First-principles data

At the r2SCAN level, a Ge vacancy with added H near the interface of pseudomorphic Si0.5Ge0.5 on Si(001) (depth in Si0.5Ge0.5 = 3.5 Å, relative to interface 1) (remark: one site in one model; not checked against measurements) shows an energy gained by moving H from an interstitial site 8.1 Å into Si0.5Ge0.5 to the bound site, E_F at the gap centre of Si0.5Ge0.5 of 1.89 eV and a ΔE_b (positive if bound) with respect to H_i 8.1 Å deep in the Si0.5Ge0.5, E_F = E_CBM(Si0.5Ge0.5) of 1.47 eV.